Simulation summary

ordered Hf0.5Zr0.5NBr, 2D sheet, +1.5% in-plane uniaxial strain perpendicular to the shortest lattice vector; r²SCAN; ionization potential 6.50 eV
germanium monotelluride (GeTe), 2D sheet; LDA; ionization potential 4.28 eV
molybdenum diselenide (MoSe2), 2D sheet; AM05; ionization potential 5.31 eV
IPPt, 2D sheet; PBEsol (remark: doubtful); ionization potential 4.39 eV
MnSSe, 2D sheet; MS2 (remark: doubtful); ionization potential 5.16 eV
SnO, sheet, +3% biaxial strain in its plane; PBEsol; ionization potential 5.23 eV
vanadium diselenide (VSe2), 2D sheet, ε_biax = +1% in plane; PBE; ionization potential 5.59 eV
Zr2Sn2TeS3Se4, sheet; HSE06@PBE (remark: doubtful); ionization potential 6.31 eV